Simulation summary

Task: estimate the r²SCAN result for LuYO3 (Pnma, orthorhombic).
Answer: volume 13.5 Å³/atom

Q: What does MS1 give for GaInS2 (I4/mcm, tetragonal)?
A: The volume is 23.3 Å³/atom.